Calculated properties

DFT (r2SCAN) predicts that Mn2SSe (P-6m2) (pressure: 4 GPa) (remark: doubtful: it relaxed to a cell whose proportions differ from the given one's by over 8%) has an average volume per atom of 18.4 Å3/atom.

MS2 gives NaCl-type HgTe a density of states N(E) averaged over approximately EF ± 0.2 eV of 0.584 states/eV per atom and an average Fermi velocity of 7.930 10⁵ m/s.